WSiC₂ [Pmn2₁]
functional: LAK
remark: doubtful: it includes the strain energy of another functional's geometry
E_f: 0.3 eV atom⁻¹

Bi2SeS [R3m]
functional: LDA
E_f: -0.2 eV atom⁻¹

Cu₂As [P4/nmm]
functional: r²SCAN
E_f: 0.0 eV atom⁻¹

La2Ru4ZnGe3 [P-4m2]
functional: MS1
remark: doubtful: it includes the strain energy of another functional's geometry
E_f: -0.5 eV atom⁻¹

Ti₃NbC₂ [R3̄m]
functional: N12
E_f: -0.6 eV atom⁻¹

Fr2ZnF5 [P4/mmm]
functional: r²SCAN+SOC
E_f: -2.5 eV atom⁻¹

TiW₂C₂ [Immm]
functional: RPA@r²SCAN
E_f: -0.3 eV atom⁻¹

ordered ZnSe₀.₅Te₀.₅ [P3m1]
functional: GAM
E_f: -0.4 eV atom⁻¹

CaPd₂P₄ [I4/mmm]
functional: r²SCAN-L
E_f: -0.5 eV atom⁻¹

ordered InP₀.₅Sb₀.₅ [R3m]
functional: r²SCAN
E_f: -0.2 eV atom⁻¹

CaAgGaSe2S [P1]
functional: r²SCAN
E_f: -1.1 eV atom⁻¹

BaCO3 [Imm2]
functional: vdW-DF-C09
E_f: -2.5 eV atom⁻¹
observed: BaCO3 (Pnma): formation enthalpy -290.8 kcal/mol (298 K)